Simulation summary

amorphous In-Zn oxide (In:Zn = 2:1), In atom (neighbours O at 2.12, 2.15, 2.19, 2.21, 2.26 and 2.43 Å; nearest metal Zn at 3.11 Å; 5.46 Å from the defect) at an O vacancy holding one H (charge 0; as H on metal; the missing O was bonded to 4 In; nearest metals In at 2.0 Å, In at 2.2 Å, In at 2.2 Å, In at 2.7 Å and Zn at 3.6 Å) by HSE06 on r2SCAN geometries (remark: a learned potential made the glass; it may ionize in a larger cell; this form is never the stable one in HSE06) → l = 0 component of the spin population in the atom's PAW augmentation sphere 0.003 electrons, atomic p spin population (PAW sphere) 0.002 electrons, d-orbital spin population in the atom's PAW sphere 0.001 electrons
Mn substituting for Cu at the Σ5 (310)[001] symmetric tilt grain boundary in θ-CuAl2, one solute atom per 0.91 nm² by RPBE (remark: not checked against measurements) → Rice-Wang change in cleavage work per impurity atom (negative when embrittling), impurity at its minimum-energy site on either cleaved surface 0.31 eV
gaseous Y(EtCp)2, name: bis(ethylcyclopentadienyl)yttrium by B2GP-PLYP-D3(BJ)//ωB97X-D3(BJ) (remark: not checked against measurements) → vertical IP 4.57 eV, adiabatic ionization energy (AIE) including structural rearrangement of the cation 4.17 eV, EA_v 0.17 eV, electron affinity (adiabatic) 0.29 eV, first VDE of the corresponding monoanion 0.28 eV
gas-phase reaction InCl2(NEt2) → InCl2(NHEt) + C2H4 by ωB97M(2)//PBE0-D3(BJ) (remark: not checked against measurements; the program warned about an electronic state) → enthalpy of activation, ΔH‡, at T = 298 K for one step 278.6 kJ mol⁻¹
hydroxylated (0001) slab of hexagonal La2O3 bearing 10.0 OH per square nanometer of surface, reaction O-H* + MoO2Cl2 → O-MoO2Cl* + HCl (first ligand exchange), surface supercell of 1.20 nm² by r2SCAN+rVV10 (remark: the saddle covers only a later part of the step; the saddle may be that of another motion) → zero-point correction to the activation barrier, from the start of the path -0.15 eV, ZPE contribution to the saddle-point energy relative to the separated reactants -0.09 eV
gas-phase reaction MoH2Cp2 + cyclo[OSiH2OSiH2OSiH2OSiH2] → MoH(OSiH2OSiH2OSiH2OSiH3)Cp2, second reactant: a molecular model of a siloxane ring of four Si; surface modeled: silica by transition-state theory with Eckart tunneling on PBE0-D3(BJ)//ωB97X-D3(BJ) (remark: not checked against measurements; part of the path wasn't followed, so the barrier may be higher) → log₁₀ of the rate coefficient in cm³ molecule⁻¹ s⁻¹ at 100 °C in the high-pressure limit -42.7, log₁₀ of the rate coefficient in cm³ molecule⁻¹ s⁻¹ at 200 °C in the high-pressure limit -37.1, log₁₀ of the rate coefficient in cm³ molecule⁻¹ s⁻¹ at 300 °C in the high-pressure limit -33.4, log₁₀ of the rate coefficient in cm³ molecule⁻¹ s⁻¹ at 400 °C in the high-pressure limit -30.8
single Co adatom on a free-standing pristine 1T-PtSe2 monolayer, adsorbed state, relaxed by r2SCAN+rVV10 (remark: this method missed its lab check) → atom–sheet distance, measured from the sheet's mid-plane 2.57 Å
gaseous MgF2⁺, doublet, cation of: magnesium difluoride by ωB97X-D3(BJ) → charge on the Mg atom from Hirshfeld population analysis (HPA) 1.25 e, partial charge per F atom (Hirshfeld) -0.12 e, spin population (Hirshfeld) of the magnesium atom -0.01, Hirshfeld spin population on each F atom 0.50
amorphous Ga-Zn oxide (Ga:Zn = 1:1), O atom (neighbours Ga at 1.89 Å (which has 3 O), Zn at 1.99 Å (4 O), Zn at 1.99 Å (4 O), Zn at 2.11 Å (4 O); 3.16 Å from the defect) at an O vacancy holding one H (charge 0; as H on metal; the missing O was bonded to 2 Ga and 1 Zn; nearest metals Ga at 1.9 Å, Ga at 1.9 Å, Zn at 2.0 Å, Ga at 3.6 Å and Ga at 3.6 Å) by LAK on r2SCAN geometries (remark: not checked against measurements; a learned potential made the glass; it may ionize in a larger cell; this form is never the stable one in HSE06) → ¹⁷O isotropic hfcc -79.1 MHz, principal value of A(¹⁷O) with the smallest magnitude -70.6 MHz, principal ¹⁷O hyperfine coupling constant of intermediate magnitude -70.7 MHz, ¹⁷O hyperfine tensor eigenvalue of greatest magnitude -96.1 MHz
the reaction Al(N(CH3)2)I2* → Al(N(CH3)2)I* + I* on Al/Sc-terminated Al3Sc(111) by harmonic transition-state theory on RPBE//rev-vdW-DF2 → base-10 logarithm of the forward reaction rate constant in s⁻¹ at 200 °C 11.1, base-10 logarithm of the forward reaction rate constant in s⁻¹ at 300 °C 11.3, base-10 logarithm of the forward reaction rate constant in s⁻¹ at 400 °C 11.5, 300 °C reverse rate constant per site at unit coverages, log10(k/s⁻¹) 9.3, log10 of the reaction probability per incident gas molecule at 300 °C 0.0
amorphous InGaZnO4 bearing 6.9 OH groups per square nanometer, Sn atom (bonded to 4 N, and to O of the surface) of intact adsorbed Sn(NMe2)4, θ = 0.86 nm⁻² by r2SCAN+rVV10 (remark: one small patch, and a learned potential made the glass; the surface is metastable, as it has a lower form; at best metastable, as a reacted form is lower) → distance from Sn to its nearest bonded N neighbour 2.09 Å, d_max(Sn–N) 2.16 Å, length of the Sn-O bond to the substrate 2.16 Å, height above the topmost non-hydrogen atom of the adsorbate-free surface 0.8 Å
Pca2_1 Hf0.5Zr0.5O2 (111) slab in vacuum (5 cation layers), polar axis c, Hf and Zr in alternate planes, in-plane lattice relaxed, with areas as cut, bare by PBEsol on r2SCAN+rVV10 geometries (remark: not checked against measurements; includes the effect of the field from its faces' net charge) → surface excess energy per unit area relative to the parent crystal, averaged over both sides 1.312 J m⁻², E_rel (reference: bulk monoclinic P21/c) 426.9 meV per cation